At the HSE06 level, Mg3SSe2Te3Zn3 (space group Pm, no. 6) (remark: doubtful: it includes the strain energy of another functional's geometry) shows a ΔE_mix vs. Pm Zn6SSe2Te3 and Pm Mg6SSe2Te3 of 11.03 meV atom⁻¹.
According to PBEsol+D3(BJ), Mg2SSe2Te3Zn4 (space group Pm, no. 6) (remark: doubtful: it includes the strain energy of another functional's geometry) has a ΔE_mix vs. Pm Zn6SSe2Te3 and Pm Mg6SSe2Te3 of 19.83 meV atom⁻¹.